ωB97X-D3(BJ) predicts that the reactant complex of the gas-phase abstraction Ga(CH3)3 + NH2 → Ga(CH2)(CH3)2 + NH3 (doublet) has a C-H bond length (bond that breaks during the reaction) of 1.09 Å, a C-H MBO (bond broken on reaction) of 0.97, a r(N–H) for the bond made in the reaction of 3.30 Å and a MBO(N–H) for the bond formed during the reaction of 0.00.
r2SCAN meta-GGA gives cleavage fracture on (10-11) planes in hexagonal TaN (P-62m) (ε-phase structure, cleaved between atomic planes 0.53 Å apart, N-terminated on both faces) (remark: r2SCAN probably overstates the clean faces' magnetism) a cleavage stress σ at an opening of 1.4 Å (unrelaxed) of 16.2 GPa, a cleavage stress σ at an opening of 1.9 Å (unrelaxed) of 7.15 GPa, a cleavage stress σ at an opening of 2.6 Å (unrelaxed) of 2.67 GPa and a cleavage stress σ at an opening of 3.6 Å (unrelaxed) of 0.69 GPa.
LAK with a full core hole on r2SCAN geometries gives an O atom (neighbours Ga at 1.82 Å (which has 4 O), Ga at 1.84 Å (5 O), Ga at 2.34 Å (4 O); 2.8 Å from the defect) at an O vacancy (charge 0; the missing O was bonded to 3 Ga; nearest metals Ga at 1.7 Å, Ga at 1.7 Å, Ga at 2.1 Å, Ga at 3.1 Å and Ga at 3.2 Å) in glassy Ga2O3 (broadening of 1 eV, energy axis shifted so the ZnO peak matches experiment) (remark: not checked against measurements; a learned potential made the glass) an O K-edge absorption cross section at the 1st of 3 peaks of 1.15 Mb, an O K-edge absorption cross section at the 2nd of 3 peaks of 0.93 Mb and a σ_peak (O K-edge XAS, peak 3 of 3) of 0.61 Mb.
r2SCAN-D4//ωB97X-D3(BJ) predicts that the protonolysis channel of the gas-phase RuF5 + (CH3)3CNH2 reaction leading to Ru((CH3)3CNH)F4 + HF (remark: the same calculation in ωB97M-V missed its lab check on activation energies; spin-contaminated) has a ΔH‡ (298 K, doublet path, vs. separated reactants) of -37.6 kJ/mol.
G0W0@ωB97X-D3(BJ)//ωB97X-D3(BJ) gives gaseous MgHEt (name: ethylhydridomagnesium) (remark: not checked against measurements) a binding energy of occupied level 2, counted from the highest, with levels of like energy grouped of 10.7 eV, a binding energy of occupied level 3, counted from the highest, with levels of like energy grouped of 12.1 eV, a binding energy of occupied level 4, counted from the highest, with levels of like energy grouped of 12.5 eV, a binding energy of occupied level 5, counted from the highest, with levels of like energy grouped of 14.2 eV, a binding energy of occupied level 6, counted from the highest, with levels of like energy grouped of 14.8 eV and a binding energy of occupied level 7, counted from the highest, with levels of like energy grouped of 19.5 eV.
HSE06 hybrid DFT gives an O vacancy with added OH near the Si4O5N2/Si(001) interface (z = 0.3 Å into amorphous Si4O5N2, with z = 0 at interface 1) (remark: one site in one model; a lower structure may be missing; a nearby site is lower; a lower state of another sort isn't counted; its depth differs with its charge; not checked against measurements) a binding energy relative to the gas-phase OH radical (positive when bound), Fermi energy at the VBM of Si of 3.59 eV.
HSE06 on r2SCAN geometries predicts that an O atom (bonded to 4 Zn; 3.81 Å from the defect) at interstitial H (charge -1; as a hydroxyl; nearest metals Ga at 2.4 Å, Zn at 2.4 Å, Zn at 2.8 Å, Zn at 3.0 Å and Zn at 3.1 Å) in amorphous Ga-Zn oxide (Ga:Zn = 1:5) (remark: such values missed their lab check; a learned potential made the glass; metals trap two of the electrons, and in HSE06 such forms are almost never as stable as charge +1; includes a lasting rearrangement of the glass; the sign means little, as η is near 1) has a ¹⁷O QCC (C_Q) of 2.43 MHz.
GGA-PBEsol gives a kink in the A-type step on the (111) surface of cubic Ir (Fm-3m) (unreconstructed kinked (9 7 13) surface with 9.1 Å terraces and a kink every 6.8 Å, mean over Ir sites with CN = 10 (r_cut = 3.25 Å)) a z − z_bulk (z along the outward normal of the vicinal surface) of 0.06 Å, an average change from bulk in the lengths of bonds to neighboring atoms of 0.1 % and a centre of the occupied d band (ε_d − E_F) of -3.27 eV.
r2SCAN+rVV10 gives an isolated GeO2(100) slab of 6 cation planes built from the α-PbO2-like Pbcn phase (Miller indices referred to a 4.3 × 5.3 × 4.8 Å cell, 1 H2O adsorbed per 25 Å² surface cell on each side) (remark: this method missed its lab check) an E_surf (mean of both faces, relative to the crystal and free H2O at 0 K) of 0.7 J/m² and an average adsorption energy E_ads per H2O molecule, referenced to the clean slab (negative if favourable) of -2.233 eV.
transition-state theory on r2SCAN+rVV10 gives the reaction N-H* + SiBr4 → N-SiBr3* + HBr (first ligand exchange) on β-Si3N4(0001) with NH2 at 6.0 × 10¹⁴ cm⁻² and NH at 6.0 × 10¹⁴ cm⁻² (computational cell spanning 1.50 nm^2) (remark: this method missed its lab check on barriers) a lg(k/s⁻¹) for passage over the barrier from the adsorbed state at 300 °C of 8.8 and a lg(k/s⁻¹) for passage over the barrier from the adsorbed state at 400 °C of 9.3.
r2SCAN+rVV10 gives GaN(10-10) passivated by one OH on each outermost Ga and one H on each outermost N, with 2.0 HF per nm² adsorbed (in-plane supercell area: 0.99 nm2) (remark: a rebuilt layer, which a real surface needn't reach) an average Bader charge on added F atoms coordinated to 1 Ga of -0.80 e and a r(F-Ga), average bond length for added F atoms bonded to 1 Ga of 1.858 Å.
r2SCAN ΔSCF on r2SCAN+rVV10 geometries predicts that an N atom (bonded to 2 C and Si, and to Si of the surface) of intact adsorbed SiMe3(NMe2) on bare 4H-SiC(11-20) (coverage 0.93 per nm²) (remark: not checked against measurements; at best metastable, as a reacted form is lower) has a binding-energy offset of the N 1s XPS peak from that of N bonded to 2 C and one Si in gas-phase N-(trimethylsilyl)dimethylamine of 1.74 eV, an initial-state N 1s CLS (ref.: N bonded to 2 C and Si in gas-phase DMATMS) of 3.67 eV and a relaxation contribution to the N 1s XPS chemical shift (referenced to N with 2 C and one Si as bonded neighbors in TMSDMA vapor) of -1.93 eV.
HSE06 hybrid DFT predicts that Pt on Zr's site in ZrSiO4 (I41/amd) (remark: this charge state isn't settled) has a nearest-neighbor Pt-O distance (charge state +2) of 1.95 Å, an off-centre displacement of the Pt atom at charge +2 of 0.46 Å, a nearest-neighbor Pt-O distance (charge state +1) of 1.96 Å, an off-centre displacement of the Pt atom at charge +1 of 0.44 Å, a nearest-neighbor Pt-O distance (charge state 0) of 1.96 Å and an off-centre displacement of the Pt atom at charge 0 of 0.46 Å.
r2SCAN+rVV10 predicts that a freestanding ZrO2 membrane with (011) faces and 12 cation layers, derived from the centrosymmetric Pbcn polymorph (Miller indices referred to a 5.0 × 5.6 × 5.2 Å cell, clean surface) (remark: not checked against measurements; the Pbcn crystal isn't quite a minimum; it may have no barrier to the lower form; only metastable) has an eff. coordination no., cation layer 1 from the surface, avg. of both faces of 4.3, an eff. coordination no., cation layer 2 from the surface, avg. of both faces of 5.4, an eff. coordination no., cation layer 3 from the surface, avg. of both faces of 5.7, an eff. coordination no., cation layer 4 from the surface, avg. of both faces of 5.7, an eff. coordination no., cation layer 5 from the surface, avg. of both faces of 5.7 and an eff. coordination no., cation layer 6 from the surface, avg. of both faces of 5.7.
HSE06 on r2SCAN geometries predicts that a Ga atom (bonded to 4 O; 3.56 Å from the defect) at an O vacancy (charge +2; the missing O was bonded to 1 Ga and 3 Zn; nearest metals Ga at 2.0 Å, Zn at 2.1 Å, Zn at 2.7 Å, Zn at 2.8 Å and Ga at 3.4 Å) in amorphous In-Ga-Zn oxide (In:Ga:Zn = 1:3:6) (remark: such values missed their lab check; a learned potential made the glass) has a ⁷¹Ga quadrupole coupling constant (C_Q) of 11.0 MHz.
r2SCAN-D4/SMD//B3LYP-D4 predicts that the cleavage of the Si-N bond in Si(NH2)(OH)2-N(SiH3)2 (Si3N4 cluster model) by aqueous F⁻ in the presence of NH4⁺ (3 additional explicit water molecules, 1 M preassociated etchant, associative pathway) (remark: this method missed its lab check) has a Gibbs free energy change for forming the third intermediate (adduct) from the isolated reactants at 25 °C of 15.9 kJ/mol, a free energy of the Si–N bond-breaking transition state TS4 relative to the isolated reactants at 25 °C of 29.3 kJ/mol and a G_rel of the product complex (25 °C, reference: infinitely separated reactants) of -43.8 kJ/mol.
HSE06 hybrid DFT predicts that the C–vacancy complex (C_O–Vac_O) in monoclinic HfO2 (4-fold Hf-coordinated O site (mean distance 2.20 Å) and 3-fold Hf-coordinated O site (mean distance 2.08 Å), total magnetic moment 1 μB for q = +1 and 0 μB for q = 0) (remark: one charge is never the lowest (negative U); such values missed their lab check) has an E(q = +1, R_eq of q = 0) − E(q = +1, R_eq of q = +1) of 1.00 eV, a Huang–Rhys factor in charge state +1, starting from the geometry of charge state 0 of 32, an effective phonon frequency ħΩ for charge state +1 in the +1/0 configuration coordinate diagram of 25 meV, an E(q = 0, R_eq of q = +1) − E(q = 0, R_eq of q = 0) of 1.06 eV, a Huang–Rhys factor in charge state 0, starting from the geometry of charge state +1 of 32 and an effective phonon frequency ħΩ for charge state 0 in the +1/0 configuration coordinate diagram of 27 meV.
r2SCAN molecular dynamics gives the recoil ejection of ZnCl from the surface of (10-10) facet of wurtzite-structure ZnO, bare before replacement of O by 2 Cl at 1.5 nm⁻² (outward-normal kick to the whole ZnCl group incl. shared ligands, 2 Zn-O, 1 Zn-Cl and 2 Cl-Zn bonds to the surface, Zn 2.85 Å below the highest atom, 1.34 nm² cell, 0 K, one trajectory, 6.541 eV recoil, departing fragment = kicked atoms plus ligands that stayed on them, minus any that broke away) a F_restore on the departing fragment, t = 15.69 fs of 3.26 eV/Å, a F_restore on the departing fragment, t = 33.17 fs of 2.27 eV/Å, a F_restore on the departing fragment, t = 51.17 fs of 1.65 eV/Å, a F_restore on the departing fragment, t = 72.17 fs of 1.74 eV/Å, a F_restore on the departing fragment, t = 99.17 fs of 0.90 eV/Å and a F_restore on the departing fragment, t = 129.17 fs of 0.50 eV/Å.
RPBE on r2SCAN geometries gives Os in solid solution in cubic RuSi (Pm-3m) (rich limits from the elemental reference phases or the onset of spontaneous vacancy formation, neglecting secondary compound phases) (remark: not checked against measurements) an equilibrium activation energy for diffusion by the interstitial mechanism, relative to its most stable site (Ru-rich limit) of 8.16 eV and an equilibrium activation energy for diffusion by the interstitial mechanism, relative to its most stable site (Si-rich limit) of 8.63 eV.
PBEsol ΔSCF on HSE06 geometries gives an O atom (bonded to 2 Al at 1.76 Å and 1 Ga at 2.27 Å; 2.1 Å from the defect's centre; 0.9 Å into the amorphous Al2O3 from the interface) at an O vacancy (charge +2; 1.0 Å into the amorphous Al2O3 from the interface) in a stack of a-Al2O3 on (-201)-oriented β-Ga2O3 (remark: atoms' shifts narrowly missed their lab check; one small model of the interface; the glass has partly ordered; includes this model's interface dipole) a core-level O 1s binding-energy shift relative to the mean line inside the β-Ga2O3 without the defect of 0.54 eV, an initial-state part of the O 1s shift (relative to the mean line inside the β-Ga2O3 without the defect) of 0.02 eV and a final-state (screening) part of the O 1s shift (relative to the mean line inside the β-Ga2O3 without the defect) of 0.52 eV.
binary-encounter-Bethe (BEB) theory on G0W0 levels//ωB97X-D3(BJ) gives gaseous Ag(Me-amd) (name: (N,N'-dimethylacetamidinato)silver) (remark: not checked against measurements) a total ionization cross section at an incident electron energy of 50 eV of 22.2 Å², a total ionization cross section at an incident electron energy of 70 eV of 23.4 Å², a total ionization cross section at an incident electron energy of 100 eV of 22.8 Å², a total ionization cross section at an incident electron energy of 200 eV of 18.4 Å², a total ionization cross section at an incident electron energy of 500 eV of 11.0 Å² and a total ionization cross section at an incident electron energy of 1000 eV of 6.72 Å².
transition-state theory on r2SCAN+rVV10 gives the reaction B-O + H2S → B-SH + H-O of one molecule with one B-O bond in BPSG (Si28B6P4O75 model, Si:B:P = 14:3:2) (attack on B in one BO3 unit, breaking a representative 1.35 Å bond to the O that bridges 1 B and 1 Si at 142°) (remark: not checked against measurements; the glass is a bond-switching model; no tunnelling or back reaction) a log10(A/s⁻¹) at 25 °C (ZPE term included in A) of 13.3, a log10 of the first-order rate constant in s⁻¹ at 400 °C for a molecule adjacent to the bond of -2.3, a base-10 logarithm of the per-bond reaction rate in s⁻¹ under equilibrium with the gas phase (p = 1 bar, T = 400 °C) of -9.4, a log10(A/s⁻¹) at 400 °C (ZPE term included in A) of 12.6, a log10 of the first-order rate constant in s⁻¹ at 900 °C for a molecule adjacent to the bond of 3.8 and a base-10 logarithm of the per-bond reaction rate in s⁻¹ under equilibrium with the gas phase (p = 1 bar, T = 900 °C) of -3.2.
r2SCAN+rVV10 gives the band of the antisymmetric C-H stretch of CH3 bonded to Si (10 modes per cell) at the reacting site after the step O-H* + SiMe3(NMe2) → O-SiMe3* + HNMe2 on trimethylsilylated α-cristobalite SiO2(101) (2.4 OSiMe3/nm², 2.4 OH/nm²) (slab model with a cell area of 1.6 nm²) (remark: one of several forms of this termination; the product may have lower forms) an average length of the bonds undergoing the stretching vibration of 1.093 Å and a Cartesian interatomic force constant along the bond of 30.3 eV/Å².
GGA-PBEsol gives Rh_Au at the 60° 1/2⟨110⟩ dislocation in cubic Au (Fm-3m) (b = 1/2⟨110⟩, line direction ⟨110⟩, slip plane (111), defect spacing of 8.7 Å along the line) a shortest interatomic distance to Rh at the core of 2.78 Å, a Löwdin charge on Rh at the dislocation core of -0.20 e, a distance of the lowest-energy site from the dislocation core centre of 5.5 Å and an excess Voronoi volume of the lowest-energy site, evaluated in the undecorated dislocation core of -0.7 %.
RPBE//r2SCAN+rVV10 gives the ligand transfer F* + Zn(C2H5)2 → C2H5* + ZnF(C2H5), which hands C2H5 to a top Al atom (originally bonded to 4 F and 2 O) on amorphous-state AlOF (in-plane supercell area: 1.39 nm2) (remark: not checked against measurements; one site of one small amorphous model; the starting site has a lower form) an E(most strongly bound state found) − E(separated reactants) of -0.38 eV.
r2SCAN meta-GGA gives a near-interface Si dangling bond with three Si back-bonds at HfO2/Si(001) (0.7 Å into the Si from interface 2, the lower (001) face of Si against HfO2, total charge 0, reaction: Si-H + HF → Si-F + H2) (remark: one path at one site in one model; not checked against measurements) an E_a (forward) of 1.55 eV, a backward barrier of 2.31 eV and an E_FS − E_IS of -0.77 eV.
HSE06-D3(BJ)//r2SCAN+rVV10 gives the reaction AsH2C(CH3)3(g) → AsHC(CH3)3* + H* (dissociative adsorption; AsHC(CH3)3 goes to the Ge atom and H to the Sn atom) at the two atoms of one dimer (bare Ge and bare Sn) on otherwise H-passivated Ge(001)-2×1 surface (2.56 nm² simulation cell) (remark: not checked against measurements) a precursor-state adsorption energy before reaction (negative = bound) of -1.52 eV and an energy of the product relative to the separated reactants of -1.79 eV.
GGA-PBEsol gives W5Si3 (I4/mcm) (W5Si3-type structure, in tension along [100], other stresses relaxed) (remark: not checked against measurements) an engineering tensile strain at peak stress of 17.5 %.
r2SCAN meta-GGA gives a Zn atom (neighbours O at 1.91, 1.93 and 1.94 Å; nearest metal Zn at 3.14 Å; 2.66 Å from the defect) at an O vacancy (charge +2; the missing O was bonded to 3 In and 1 Zn; nearest metals In at 2.2 Å, In at 2.4 Å, Zn at 2.7 Å, In at 2.7 Å and Zn at 2.9 Å) in a-InGaZnO (In:Ga:Zn = 3:1:1) (remark: such values missed their lab check; a learned potential made the glass) a ⁶⁷Zn quadrupole coupling C_Q (eQV_zz/h) of 48.6 MHz and a quadrupolar asymmetry parameter η_Q of 0.22.
HSE06 on r2SCAN geometries gives an In atom (bonded to 5 O; 3.03 Å from the defect) at an O vacancy with one H 2.1 Å away (charge -1; as H on metal; the missing O was bonded to 3 In; the metals nearest to the vacant site are In at 1.6 Å, In at 1.8 Å, In at 2.1 Å, In at 3.6 Å and In at 3.8 Å) in amorphous In2O3 (remark: such values missed their lab check, which had only other elements; a learned potential made the glass; it may ionize in a larger cell; metals trap two of the electrons, and in HSE06 such forms are almost never as stable as charge +1) a ¹¹⁵In NQCC (C_Q) of -204 MHz.
HSE06 ΔSCF on r2SCAN+rVV10 geometries gives an N atom (in a molecule with no bond to the surface; bonded to 2 H and N; accepting an H bond from O; one of 2 alike) of intact adsorbed N2H4 on Si(100)-(2×1), with one OH and one H on each dimer, and every OH on the same side of the row (coverage 0.85 per nm²) (remark: not checked against measurements; the surface is metastable, as it has a lower form) a N 1s core-electron binding energy shift (ΔCEBE) relative to N bound to 2 H and N in an isolated N2H4 molecule of -0.34 eV.
PBEsol on HSE06 geometries gives the Si–H complex (Si_Al–H_i) in theta-Al2O3 (charge +1, spin 1/2, on the Al site with 4 O at a mean 1.77 Å, about C1 symmetry, nucleus: O with 1 Si at 1.66 Å and 2 Al at 1.81 to 1.91 Å, 2.47 Å from the atom with the most spin) (remark: this charge is never the stable one) a ¹⁷O Fermi contact term of -41.4 MHz, an anisotropic ¹⁷O hyperfine coupling constant b (A∥ = a + 2b) of -8.52 MHz, a ¹⁷O quadrupole coupling constant of 4.40 MHz and a spin density integrated over the atom's Voronoi cell of 0.054 electrons.